## anatase-type TiO2 containing 2 interstitial Li and 2 Ti-site Y for every 8 formula units, lowest arrangement found, stress-free, space group P-1, the ideal anatase cell's axes a ≤ b
DFT-LDA results
remark: the same calculation in r2SCAN+rVV10 missed its lab check; the anatase cell is partly reconstructed
soft-mode frequency along the a axis: 93 cm-1
b-axis soft-mode frequency: 233 cm-1
soft-mode frequency (E ∥ c): 145 cm-1
soft-mode fraction of the ionic dielectric tensor component ε_ion,aa: 0.37
Δε_soft/ε_ion along b: 0.32
soft-mode fraction of the ionic dielectric constant along c: 0.21

## CoSi2 (space group Fm-3m), free-standing 0.85 nm diameter [100] nanowire, 24 atoms per repeat, as Co8Si16
PBEsol on rescaled r2SCAN geometries results
remark: not checked against measurements
energy ΔE above the bulk crystalline phase (T = 0 K): 0.850 eV atom⁻¹
energy relative to bulk, normalised to the nominal surface area (T = 0 K): 2.31 J/m²